tetragonal RaCr₂Bi₂ (space group #139) (-1% biaxial strain in the (110) plane) was studied in HSE06, where its total magnetic moment per atom equals 0.00 μB per atom.
Within rVV10, monoclinic Ti₂ZrMoSe₈ (space group #12) (-1.5% biaxial strain in the (100) plane) is found to have a total magnetic moment per atom of 0.11 μB per atom.
tetragonal HfCr₄In₃ (space group #123) was studied in HSE06 (remark: doubtful: it relaxed to a cell whose proportions differ from the given one's by over 8%), where its total magnetic moment per atom equals 1.92 μB per atom.
hexagonal CoNiPt₂ (space group #187) (on the lattice of CoNiCu2) was studied in LDA, where its total magnetic moment per atom equals 0.69 μB per atom.
Within PBEsol, rhombohedral Ir₂Co₅ (space group #166) (+2.25% biaxial strain in the (0001) plane, other dimensions held) is found to have a total magnetic moment per atom of 1.29 μB per atom.
tetragonal GdNb₂Al₄ (space group #139) was studied in r²SCAN, where its total magnetic moment per atom equals 1.03 μB per atom.
cubic NbCoNiAl (space group #216) (-1% biaxial strain in the (001) plane) was studied in revTPSS, where its total magnetic moment per atom equals 0.31 μB per atom.
Within PBEsol, tetragonal CoPt₃Ni₁₂ (space group #123) is found to have a total magnetic moment per atom of 0.67 μB per atom.
hexagonal FeCoPt (space group #194) (at 3 GPa) was studied in r²SCAN, where its total magnetic moment per atom equals 1.72 μB per atom.
Within PBEsol, orthorhombic Sc₄Fe₃Pd (space group #65) (remark: doubtful: it relaxed to a cell whose proportions differ from the given one's by over 8%) is found to have a total magnetic moment per atom of 0.18 μB per atom.
Within BEEF-vdW, IrPt4Ni3 (space group I4/mmm) is found to have a total magnetic moment per atom of 0.36 μB per atom.
tetragonal CrFePt₆ (space group #123) was studied in PBEsol+SOC, where its total magnetic moment per atom equals 0.87 μB per atom.
trigonal Co₂PdSi₂ (space group #156) was studied in BEEF-vdW, where its total magnetic moment per atom equals 0.24 μB per atom.
tetragonal MnAl₂B₂ (space group #127) was studied in optB86b-vdW, where its total magnetic moment per atom equals 0.07 μB per atom.
Within PBEsol, tetragonal FePt₆Zn (space group #123) is found to have a total magnetic moment per atom of 0.50 μB per atom.
Within r²SCAN, tetragonal Fe₂Co₂Al₃Si (space group #123) (P4/mmm order with 8% unlike pairs) (remark: doubtful: the run may have ended in a false, metastable or unconverged electronic or spin state) is found to have a total magnetic moment per atom of 0.04 μB per atom.